Calculated properties

Compound & Case & Theory & Remark & Result \\
\hline
interstitial O in loosely packed, low-density amorphous InGaZnO4 (4.75 g/cm³) & local structure when q = 0: peroxide unit, one O bound to Ga/In at 1.89/2.15 Å, the other to Zn/In at 2.05/2.22 Å & DD-PBE0 & a learned potential made the glass; not checked against measurements, and a related check on crystals missed; one site in one model; includes a lasting rearrangement of the glass & (0/-2) level's depth below the conduction band minimum 1.85 eV; (0/-2) level relative to the valence band maximum 2.29 eV \\
peroxide center from intrinsic hole trapping (q = +2) in amorphous indium-gallium-zinc oxide with a metal atom ratio of 3:1:1 & located within a few Å of an O atom contributing to the VBM, whose bonds were originally 1.83 Å to Ga, 2.03 Å to Zn and 2.10 Å to In & r2SCAN & a learned potential made the glass; not checked against measurements, and a related check on crystals missed; a single hole may be bound too weakly; one site in one model; the holes would rather be in the valence band & (+2/+1) level's depth below the conduction band minimum 1.56 eV; (+2/+1) level relative to the valence band maximum -0.37 eV \\
O-site N in amorphous In-Ga mixed oxide ([In]:[Ga] = 1:1) & O site with Ga–O = 1.83 Å and In–O = 2.11, 2.16 Å before defect formation & HISS & a learned potential made the glass; not checked against measurements, and a related check on crystals missed; one site in one model & (+1/-1) level's depth below the conduction band minimum 1.15 eV; (+1/-1) level relative to the valence band maximum 2.42 eV \\
interstitial O in amorphous In-Zn oxide (In:Zn = 1:3) & at a site where it rests at charge 0 as a peroxide ion, with O bonded to Zn at 1.98 Å, In at 2.18 Å, and O bonded to Zn at 1.94 Å, Zn at 2.08 Å, In at 2.27 Å & HSE06 & a learned potential made the glass; not checked against measurements, and a related check on crystals missed; a single hole may be bound too weakly; one site in one model; includes a lasting rearrangement of the glass & (0/-1) level's depth below the conduction band minimum 0.29 eV; acceptor ionization energy (0/-1) 1.79 eV \\
N on O's site in amorphous In-Ga-Zn oxide (In:Ga:Zn = 1:2:1) & at an O site originally bonded to Ga at 1.84 Å, Ga at 1.87 Å, Zn at 2.33 Å & HSE06 & a learned potential made the glass; not checked against measurements, and a related check on crystals missed; a single hole may be bound too weakly; one site in one model & donor ionization energy (+1/0) 1.14 eV; (0/-1) level's depth below the conduction band minimum 0.66 eV; (+1/0) level relative to the valence band maximum 1.63 eV; acceptor ionization energy (0/-1) 2.11 eV \\
H_i in a-In2O3 & N = 180 atoms, sample 3 & HSE06 & a learned potential made the glass; not checked against measurements; the RPA puts such levels lower in energy & (+1/-1) CTL below the CBM (minimum-energy site for each charge, hydridic H only at -1) -1.52 eV; thermodynamic (+1/-1) level measured downwards from the conduction band minimum, with the site optimized separately for each charge state -0.69 eV \\
N on O's site in amorphous In-Zn oxide (In:Zn = 2:1) & mean over sites & HSE06 (relaxed in HSE06) & a learned potential made the glass; not checked against measurements, and a related check on crystals missed; the RPA puts such levels lower in energy & (+1/-1) level's depth below the conduction band minimum 0.27 eV \\
amorphous indium gallium zinc oxide (In:Ga:Zn = 1:3:6 in atomic ratio) with interstitial oxygen & site relaxing to a peroxide at q = 0, d(O–Ga) = 1.92 Å and d(O–Zn) = 2.23 Å on the first O, d(O–Ga) = 1.92, 1.94 Å on the second & HISS & a learned potential made the glass; not checked against measurements, and a related check on crystals missed; a single hole may be bound too weakly; one site in one model; a lower form of another sort isn't counted & (0/-1) level's depth below the conduction band minimum 0.96 eV; (-1/-2) level's depth below the conduction band minimum 2.30 eV; acceptor ionization energy (0/-1) 2.68 eV; (-1/-2) level relative to the valence band maximum 1.34 eV \\
intact O2 molecule in the interstitial space of amorphous In–Ga–Zn oxide (In/Ga/Zn = 1/1/2) & next to a void, where at charge 0 it settles as molecular O2 in the triplet state, both O atoms lacking bonds to metal cations & r2SCAN & a learned potential made the glass; not checked against measurements, and a related check on crystals missed; one site in one model & (0/-2) level's depth below the conduction band minimum 0.16 eV; (0/-1) level's depth below the conduction band minimum 0.12 eV; (-1/-2) level's depth below the conduction band minimum 0.20 eV \\
amorphous indium gallium zinc oxide (In:Ga:Zn = 1:4:1 in atomic ratio) with interstitial hydrogen & N = 174 atoms, sample 8 & HSE06 & a learned potential made the glass; not checked against measurements; the RPA puts such levels lower in energy & (+1/-1) CTL below the CBM (minimum-energy site for each charge, hydridic H only at -1) -0.56 eV; thermodynamic (+1/-1) level measured downwards from the conduction band minimum, with the site optimized separately for each charge state -0.29 eV \\
O-site F in amorphous Ga-Zn mixed oxide ([Ga]:[Zn] = 5:1) & on a host O site, original nearest neighbours Ga (1.81 Å), Ga (1.84 Å) and Zn (2.08 Å) & HSE06 & a learned potential made the glass; not checked against measurements; one site in one model & (+1/-1) level's depth below the conduction band minimum -0.09 eV \\
H interstitial in amorphous In-Zn-O (In:Zn = 1:2) & N = 156 atoms, sample 3 & HSE06 & a learned potential made the glass; not checked against measurements; the RPA puts such levels lower in energy & (+1/-1) CTL below the CBM (minimum-energy site for each charge, hydridic H only at -1) -1.08 eV; thermodynamic (+1/-1) level measured downwards from the conduction band minimum, with the site optimized separately for each charge state -0.65 eV \\